Computed values

Formula & System & Method & Remark & Largest force drawing F back toward the surface [eV/Å] & Outward z-displacement of F at max. force [Å] & Polar angle of the outgoing velocity as the F comes free [degrees] & Lateral kinetic energy of the F atom as it clears the surface [eV] & Slab kinetic energy as the F atom clears the surface [eV] & Maximum atomic displacement in the slab as the F atom clears the surface [Å] \\
\hline
hydroxylated monoclinic HfO2(001), with 7.6 bridging OH per nm², then modified (added HF: 0.9 per nm²) & recoil ejection of F from the surface, F coordinated to 1 Hf of the surface and sitting 0.08 Å below the top atom, one run after a 8.409 eV kick straight out along the normal, lateral cell area 1.06 nm², 0 K & r2SCAN molecular dynamics & the fragment may still share charge with the slab where its flight was stopped & 2.59 & 0.63 & 9 & 0.07 & 0.34 & 0.98 \\